Ba2Ag2BeS4 (space group #70) by HSE06 => theoretical least direct gap 2.84 eV
NaSbF6 (space group #225) by HSE06 => theoretical least direct gap 7.78 eV, density 2.90 g/cm³, energy above competing phases -210 meV/atom
Bi3SbI2Br2 (space group #8) by HSE06 => theoretical least direct gap 1.08 eV
KLi2Bi (space group Pmmn) by HSE06 => theoretical least direct gap 0.77 eV, density 3.75 g/cm³, energy above competing phases -12 meV/atom
Si3N4 (space group P-43m) by HSE06 => theoretical least direct gap 4.30 eV; vs observed: Si3N4 (γ, spinel, Fd-3m): band gap = 5.05 eV
TlLaSe2 (space group #194) by HSEsol => theoretical least direct gap 2.55 eV, density 6.59 g/cm³, energy above competing phases 58 meV/atom
MnFeO2(OH)2 (space group #9) by r2SCAN+U => theoretical least direct gap 1.40 eV
Tl2PdF4 (space group P4/mmm) by HSE06 => theoretical least direct gap 3.88 eV
BiCuSe2 (space group Pnma) by HSE06 => theoretical least direct gap 1.21 eV
BaZnO2 (space group #152) by HSE06 => theoretical least direct gap 3.99 eV, density 5.79 g/cm³, energy above competing phases -16 meV/atom
Ba3MgON2 (space group #123) by HSE06 => theoretical least direct gap 0.91 eV
Na2SiO3 (space group #36) by PBE0 => theoretical least direct gap 6.75 eV, density 2.63 g/cm³, energy above competing phases -46 meV/atom; vs observed: density = 2.614 g/cm³
BaHgTe2 (space group #140) by HSE06 => theoretical least direct gap 1.45 eV, density 7.33 g/cm³, energy above competing phases 67 meV/atom
AgMn(SO4)2 (space group #2) by r2SCAN+U => theoretical least direct gap 0.57 eV
Cs3NbTe4 (space group #114) by HSE06 => theoretical least direct gap 2.08 eV
Sr3Ir2O9 (space group #8) by r²SCAN => theoretical least direct gap 0.73 eV
orthorhombic CsSnBr3 (space group Pnma) by HSE06 => theoretical least direct gap 1.27 eV
Cs2CuAgC4 (space group I4/mmm) by HSE06 => theoretical least direct gap 3.07 eV
ZnHfN2 (space group #156) by HSE06 => theoretical least direct gap 3.78 eV
VOF (space group #29) by PBE => theoretical least direct gap 0.15 eV
Rb2SrHfO4 (space group #13) by HSE06 => theoretical least direct gap 5.12 eV
CrTi2VO8 (space group C2) by r²SCAN => theoretical least direct gap 1.16 eV
RbYTe4 (space group #125) by HSE06 => theoretical least direct gap 1.58 eV
AgBi2AuSe4 (space group #15) by HSE06 => theoretical least direct gap 1.48 eV